Calculated properties

| Compound | Case | Functional | Remark | Result |
|---|---|---|---|---|
| the Σ5 (310)[001] symmetric tilt grain boundary in β-Sn | - | r²SCAN | r2SCAN puts another bulk phase lower; a lower structure may exist; may depend on the cell's size; the boundary is a wide layer | radius of the largest interstitial hole, to the nearest nucleus 2.56 Å |
| an isolated pair of neutral Hg and Bi atoms | lowest electronic state found | scalar-relativistic r2SCAN | - | energy of the next electron configuration found above the lowest (0.5 Å apart) 0.35 eV; energy of the next electron configuration found above the lowest (0.8 Å apart) 0.34 eV; energy of the next electron configuration found above the lowest (0.9 Å apart) 0.69 eV; energy of the next electron configuration found above the lowest (1.3 Å apart) 0.01 eV; energy of the next electron configuration found above the lowest (2 Å apart) 0.81 eV; energy of the next electron configuration found above the lowest (2.2 Å apart) 0.33 eV |